Simulation summary

MgHfSi2O7 in C2, monoclinic, gallium substitutional on silicon, 1 in every 6 substituted | r2SCAN | net spin moment of the cell 1 μB | largest spin moment on one atom 0.149 μB
Y2O3 (yttria) in R-3c, rhombohedral, neutral hydrogen interstitial defect, 30 atoms per supercell | LDA | net spin moment of the cell 1 μB | largest spin moment on one atom 0.355 μB
SnGe2N4 in Imma, orthorhombic, carbon substitutional on nitrogen (next to 3 Ge and 1 Sn), 1 in every 16 substituted | PBE | net spin moment of the cell 1 μB | largest spin moment on one atom 0.164 μB
Sc2GeSiO7 in Cm, monoclinic, nitrogen substitutional on oxygen (site 3 of 5), 14.3% N-doped | LDA | net spin moment of the cell 1 μB | largest spin moment on one atom 0.673 μB
InScAlN3 in P3m1, trigonal, oxygen substitutional on nitrogen (next to 3 In and 3 Sc), 16.7% O-doped | r2SCAN (remark: doubtful: the moment doesn't fit the electron count, so bands are partly filled on this k-mesh) | net spin moment of the cell 0.760 μB | largest spin moment on one atom 0.213 μB
YGaAl2N4 in P3m1, trigonal, neutral nitrogen vacancy (next to 3 Al and 1 Ga), 32 atoms per supercell | revPBE (remark: doubtful) | net spin moment of the cell 0.273 μB | largest spin moment on one atom 0.048 μB
Sc2InGaO6 in R3, rhombohedral, neutral gallium vacancy, 40 atoms per supercell | PBE | net spin moment of the cell 3 μB | largest spin moment on one atom 0.536 μB
YNbO4 (yttrium niobate) in P2/c, monoclinic, neutral hydrogen interstitial defect, 24 atoms per supercell | PBE | net spin moment of the cell 1 μB | largest spin moment on one atom 0.477 μB
4H-silicon carbide in P63mc, hexagonal, aluminum substitutional on silicon (site 1 of 2), +1% biaxial strain in the (0001) plane, 1/16 doping | LDA (remark: doubtful) | net spin moment of the cell 0.067 μB | largest spin moment on one atom 0.016 μB
4H-tin disulfide, phosphorus substitutional on sulfur (site 1 of 2), 1 in every 16 substituted | vdW-DF | net spin moment of the cell 0.914 μB | largest spin moment on one atom 0.409 μB
MnBi2Se2Te2 in P1, triclinic, iodine substitutional on selenium (next to 3 Bi), 1 in every 8 substituted | r2SCAN+rVV10 (remark: doubtful) | net spin moment of the cell 0.090 μB | largest spin moment on one atom 4.359 μB
W2S3Te in R3m, rhombohedral, vanadium substitutional on tungsten (next to 3 S and 3 Te), 1 in every 8 substituted | PBE (remark: doubtful) | net spin moment of the cell 0.121 μB | largest spin moment on one atom 0.086 μB
In5PAs4 in Cm, monoclinic, neutral indium vacancy (site 1 of 5), 30 atoms per supercell | r2SCAN (remark: doubtful: the moment doesn't fit the electron count, so bands are partly filled on this k-mesh) | net spin moment of the cell 1.228 μB | largest spin moment on one atom 0.181 μB
W3MoSe8 in P-6m2, hexagonal, neutral copper interstitial defect, 36 atoms per supercell | PBE+D3(BJ) (remark: doubtful) | net spin moment of the cell 0.230 μB | largest spin moment on one atom 0.018 μB
InGaAlAs3 in P3m1, trigonal, zinc substitutional on aluminum (site 2 of 2), 25% Zn-doped | WC (remark: doubtful: a missing or small moment may come from starting with too little spin, or none) | net spin moment of the cell 0.000 μB | largest spin moment on one atom 0.000 μB
zinc-blende ZnTe, neutral hydrogen interstitial defect, 32 atoms per supercell | PBEsol (remark: doubtful) | net spin moment of the cell 0.291 μB | largest spin moment on one atom 0.025 μB
SiGe5N8 in Pm, monoclinic, antimony substitutional on germanium (site 2 of 5), 20% Sb-doped | r2SCAN | net spin moment of the cell 1 μB | largest spin moment on one atom 0.328 μB
HfTiO4 (hafnium titanate) in I-4m2, tetragonal, niobium substitutional on titanium, 1 in every 5 substituted | PBE+U | net spin moment of the cell 1 μB | largest spin moment on one atom 0.240 μB
Li2CdMn3O8 in R-3m, rhombohedral, beryllium substitutional on lithium, 1 in every 4 substituted | LDA+U | net spin moment of the cell 19 μB | largest spin moment on one atom 3.229 μB
hexagonal perovskite rubidium nickel chloride, neutral chlorine vacancy, 30 atoms per supercell | PBE | net spin moment of the cell 11 μB | largest spin moment on one atom 1.456 μB
MnHfO3 in R3c, rhombohedral, neutral hafnium antisite on the manganese site, 40 atoms per supercell | LDA (remark: doubtful: the moment doesn't fit the electron count, so bands are partly filled on this k-mesh) | net spin moment of the cell 3.484 μB | largest spin moment on one atom 3.678 μB
Al2AsP in P3m1, trigonal, neutral aluminum vacancy (next to 1 As and 3 P), 32 atoms per supercell | HSE06 (remark: doubtful) | net spin moment of the cell 0.499 μB | largest spin moment on one atom 0.043 μB
SrHfC3N6 in R3, rhombohedral, lanthanum substitutional on strontium, 1 in every 4 substituted | PBEsol | net spin moment of the cell 0.998 μB | largest spin moment on one atom 0.128 μB
FeSbO4 (iron antimonate) in Cmmm, orthorhombic, chlorine substitutional on oxygen (next to 1 Fe and 2 Sb), 1 in every 16 substituted | LDA (remark: doubtful) | net spin moment of the cell 0.034 μB | largest spin moment on one atom 3.645 μB